First-principles data

With r2SCAN, we obtain for the strontium iridium arsenide SrIrAs2 (Cmcm) a ħω_p (intraband, unscreened) of 4.13 eV, a smallest principal value of unscreened ħω_p of 2.56 eV, an energy of the lowest-lying plasmon of 16.52 eV, a fraction of incident sunlight absorbed by an opaque specimen of 46 %, a luminous transmittance T_lum for a 10 nm thin film of 38 % and a hyperbolic bandwidth of 0.00 eV.
With r2SCAN, we obtain for the yttrium silver germanide YAg2Ge2 (I4/mmm) a ħω_p (intraband, unscreened) of 4.33 eV, a smallest principal value of unscreened ħω_p of 3.96 eV, an energy of the lowest-lying plasmon of 14.45 eV, a plasmonic figure of merit −ε′/ε″ at 633 nm of 0.06, a fraction of incident sunlight absorbed by an opaque specimen of 45 % and a luminous transmittance T_lum for a 10 nm thin film of 32 %.
Calculations on Yb2Zn17 (R-3m) with r2SCAN yield a ħω_p (intraband, unscreened) of 3.95 eV, an energy of the lowest-lying plasmon of 12.28 eV, a plasmonic figure of merit −ε′/ε″ at 633 nm of 0.20, a fraction of incident sunlight absorbed by an opaque specimen of 30 %, a luminous transmittance T_lum for a 10 nm thin film of 15 % and a hyperbolic bandwidth of 0.00 eV.
With r2SCAN, we obtain for the Ti-Pt compound Ti3Pt7 (C2/m) a ħω_p (intraband, unscreened) of 2.26 eV, a smallest principal value of unscreened ħω_p of 1.43 eV, a fraction of incident sunlight absorbed by an opaque specimen of 41 %, a luminous transmittance T_lum for a 10 nm thin film of 11 %, a hyperbolic bandwidth of 0.00 eV and an average interband dielectric loss factor ε″ over the 800–2500 nm band of 41.
With r2SCAN, we obtain for the Y-Rh-Cu compound YRhCu (P-6m2) a ħω_p (intraband, unscreened) of 4.27 eV, a smallest principal value of unscreened ħω_p of 3.57 eV, an energy of the lowest-lying plasmon of 8.68 eV, a fraction of incident sunlight absorbed by an opaque specimen of 43 %, a luminous transmittance T_lum for a 10 nm thin film of 20 % and a hyperbolic bandwidth of 0.00 eV.
With r2SCAN, we obtain for Sc2Ru2Al (Immm) a ħω_p (intraband, unscreened) of 3.77 eV, a smallest principal value of unscreened ħω_p of 3.32 eV, an energy of the lowest-lying plasmon of 14.70 eV, a fraction of incident sunlight absorbed by an opaque specimen of 41 %, a luminous transmittance T_lum for a 10 nm thin film of 23 % and a hyperbolic bandwidth of 0.00 eV.
With r2SCAN, we obtain for the Mg-Rh-Al compound Mg2RhAl (P4mm) a ħω_p (intraband, unscreened) of 4.79 eV, a smallest principal value of unscreened ħω_p of 4.53 eV, an energy of the lowest-lying plasmon of 13.33 eV, a plasmonic figure of merit −ε′/ε″ at 633 nm of 0.16, a fraction of incident sunlight absorbed by an opaque specimen of 36 % and a luminous transmittance T_lum for a 10 nm thin film of 22 %.
Calculations on the Ca-Pt-Sn compound CaPtSn2 (P2_1/m) with r2SCAN yield a ħω_p (intraband, unscreened) of 4.59 eV, a smallest principal value of unscreened ħω_p of 3.66 eV, an energy of the lowest-lying plasmon of 12.82 eV, a fraction of incident sunlight absorbed by an opaque specimen of 44 %, a luminous transmittance T_lum for a 10 nm thin film of 30 % and a hyperbolic bandwidth of 0.00 eV.